DFT-PBEsol run on tetragonal Sr2Ru2O7 in I41/amd, No. 141, nitrogen-on-oxygen substitution (next to 4 Sr), 1 in 28 finished: substitution energy E_sub = 5.43 eV
PET-OMat-S (machine-learned potential) run on cubic Co2Al3Si in Fd-3m, No. 227, iron-on-cobalt substitution, 1 in 8 finished: substitution energy E_sub = 0.19 eV
DFT (LDA) run on rhombohedral Nb2AuC in R-3m, No. 166, copper-on-gold substitution, 1 in 7 (remark: doubtful: it includes the strain energy of another functional's geometry) finished: substitution energy E_sub = 0.97 eV
DFT-HSE06 run on tetragonal TiFe2Al5 in I4/mmm, No. 139, cadmium-on-aluminum substitution (13-fold site), 1 in 20 (remark: doubtful: the cells may differ in a second way, such as a distortion that only some of them made, so their differences needn't come from the stated change) finished: substitution energy E_sub = 0.73 eV
BEEF-vdW run on L12 CrPt3 in Pm-3m, As substituting for Cr, 1 in 8 (remark: doubtful: it includes the strain energy of another functional's geometry) finished: substitution energy E_sub = 1.03 eV
DFT-PBEsol run on PdAl2 in Fm-3m, Mo substituting for Al, 1 in 32 (remark: doubtful) finished: substitution energy E_sub = 2.75 eV
DFT-HSE06 run on low-temperature orthorhombic lanthanum cuprate, chromium-on-copper substitution, 1 in 4 (remark: doubtful: it includes the strain energy of another functional's geometry) finished: substitution energy E_sub = -4.60 eV
DFT-PBEsol run on tetragonal BaAg2BiP in P4/nmm, No. 129, gold-on-silver substitution (4-fold site), 1 in 16 finished: substitution energy E_sub = -0.04 eV
DFT (LDA) run on tetragonal Co4PdSe8 in I-4m2, No. 119, zinc-on-cobalt substitution, 1 in 8 (remark: doubtful: it includes the strain energy of another functional's geometry) finished: substitution energy E_sub = 0.44 eV
optPBE-vdW run on rhombohedral FrPbF3 in R3c, No. 161, indium-on-lead substitution, 1 in 6 (remark: doubtful) finished: substitution energy E_sub = 0.99 eV
mBEEF run on triclinic Zn7S5Te2 in P1, No. 1, phosphorus-on-sulfur substitution (site 3 of 5), 1 in 10 (remark: doubtful: it includes the strain energy of another functional's geometry) finished: substitution energy E_sub = 2.02 eV
DFT-HSE06 run on orthorhombic lead zirconate in Pbam, No. 55, silver-on-lead substitution (8-fold site), 1 in 8 (remark: doubtful: it includes the strain energy of another functional's geometry) finished: substitution energy E_sub = 3.19 eV
DFT-HSE06 run on orthorhombic Pd5Al3 in Pbam, No. 55, gold-on-palladium substitution (next to 5 Al and 7 Pd), 1 in 20 finished: substitution energy E_sub = 1.04 eV
DFT-HSE06 run on tetragonal NbPd5Ag2 in I4/mmm, No. 139, gold-on-palladium substitution (next to 4 Ag, 2 Nb and 6 Pd), 1 in 20 (remark: doubtful: it includes the strain energy of another functional's geometry) finished: substitution energy E_sub = 0.38 eV
DFT (LDA) run on Heusler ScPd2Sn in Fm-3m, No. 225, tantalum-on-scandium substitution, 1 in 8 (remark: doubtful: it includes the strain energy of another functional's geometry) finished: substitution energy E_sub = 2.30 eV
DFT (LDA) run on monoclinic Ga2SSeTe in Cm, No. 8, chlorine-on-sulfur substitution, 1 in 6 (remark: doubtful: it includes the strain energy of another functional's geometry) finished: substitution energy E_sub = 0.68 eV